Crystal & Space group & Functional & Result \\
\hline
Ca$_2$Rh$_3$AuSn$_4$ & P$\bar{4}$m2 & r2SCAN & field gradient Vzz (Au) 11.7 ×10²¹ V/m²; field gradient's asymmetry (Au) 0.00 \\
Pt$_2$NbGa & P6$_3$/mmc & r2SCAN & field gradient Vzz (Pt) -1.14 ×10²¹ V/m²; field gradient's asymmetry (Pt) 0.00 \\
Ag2HgSiSe3S & Cm & r2SCAN+rVV10 & field gradient Vzz (Hg) 35.0 ×10²¹ V/m²; field gradient's asymmetry (Hg) 0.06; quadrupole coupling size (Hg) 327 MHz; highest NQR line (Hg) 164 MHz \\
La3RhIr & C2/m & r2SCAN & field gradient Vzz (Ir) -14.7 ×10²¹ V/m²; field gradient's asymmetry (Ir) 0.16; quadrupole coupling size (Ir) 290 MHz; highest NQR line (Ir) 146 MHz \\
PtCu$_4$Au$_3$ & I4/mmm & r2SCAN & field gradient Vzz (Pt) 6.94 ×10²¹ V/m²; field gradient's asymmetry (Pt) 0.00 \\
L12 HfIr$_3$ & - & r2SCAN & field gradient Vzz (Ir) -3.28 ×10²¹ V/m²; field gradient's asymmetry (Ir) 0.00; quadrupole coupling size (Ir) 64.6 MHz; highest NQR line (Ir) 32.3 MHz \\
YAuO$_3$ & Pbcm & r2SCAN & field gradient Vzz (Au) 21.3 ×10²¹ V/m²; field gradient's asymmetry (Au) 0.02; quadrupole coupling size (Au) 282 MHz; highest NQR line (Au) 141 MHz \\
La$_2$IrGe$_3$ & P6/mmm & r2SCAN & field gradient Vzz (Ir) 31.8 ×10²¹ V/m²; field gradient's asymmetry (Ir) 0.00; quadrupole coupling size (Ir) 628 MHz; highest NQR line (Ir) 314 MHz; field gradient's asymmetry (Ge) 0.00 \\
Sr$_3$PtIn & C2/m & r2SCAN & field gradient Vzz (Pt) 11.1 ×10²¹ V/m²; field gradient's asymmetry (Pt) 0.31 \\
AuSn2Bi & Cmcm & r2SCAN+rVV10 & field gradient Vzz (Au) -14.9 ×10²¹ V/m²; field gradient's asymmetry (Au) 0.80; quadrupole coupling size (Au) 197 MHz; highest NQR line (Au) 108 MHz \\
Ti$_3$Pt$_2$Ga$_3$ & P$\bar{6}$2m & r2SCAN & field gradient Vzz (Pt) 6.04 ×10²¹ V/m²; field gradient's asymmetry (Pt) 0.12 \\
ThTiPt$_4$Al$_2$ & R$\bar{3}$m & r2SCAN & field gradient Vzz (Th) -3.74 ×10²¹ V/m²; quadrupole coupling size (Th) 282 MHz; highest NQR line (Th) 84.5 MHz \\
LaAuBi & R$\bar{3}$m & r2SCAN+rVV10 & field gradient Vzz (La) -0.07 ×10²¹ V/m²; quadrupole coupling size (La) 0.347 MHz; highest NQR line (La) 0.074 MHz; field gradient Vzz (Au) -2.15 ×10²¹ V/m²; field gradient's asymmetry (Au) 0.00 \\
SrNiAuSn2 & P4/nmm & r2SCAN & field gradient Vzz (Au) -5.63 ×10²¹ V/m²; field gradient's asymmetry (Au) 0.00; quadrupole coupling size (Au) 74.5 MHz; highest NQR line (Au) 37.2 MHz \\
Ca$_3$IrIn & Fmmm & r2SCAN & field gradient Vzz (Ir) -26.2 ×10²¹ V/m²; field gradient's asymmetry (Ir) 0.64; quadrupole coupling size (Ir) 517 MHz; highest NQR line (Ir) 276 MHz \\
CaYAuS$_3$ & Cmcm & r2SCAN & field gradient Vzz (Au) 14.7 ×10²¹ V/m²; field gradient's asymmetry (Au) 0.78; quadrupole coupling size (Au) 195 MHz; highest NQR line (Au) 107 MHz \\